Computed values

Ga3AlP4 (space group P-43m), electrons; HSE06 + spin-orbit coupling; thermopower S with 1e+18 carriers/cm³ at 900 K -668 μV K⁻¹; thermopower S with 1e+19 carriers/cm³ at 900 K -470 μV K⁻¹; thermopower S with 1e+20 carriers/cm³ at 900 K -277 μV K⁻¹; thermopower S with 1e+21 carriers/cm³ at 900 K -125 μV K⁻¹
Ba₂ZnSbP (space group P2₁/m); r2SCAN; Fröhlich α for holes 0.87; electron Fröhlich coupling constant 1.1
La3AgSnS7 (space group P63), at 600 K; r2SCAN; median free path of the heat carriers 15 nm; median group velocity vg of the heat carriers 2.1 km s⁻¹; median relaxation time of heat-carrying phonons 7.3 ps
K2Zr(IO3)6 (space group R-3), at 300 K; r2SCAN; percentage ratio of third-order to harmonic forces under classical thermal sampling 16; percent of heat-carrying phonon scattering due to four-phonon processes 10; percentage of κ_lat carried by phonon coherences 30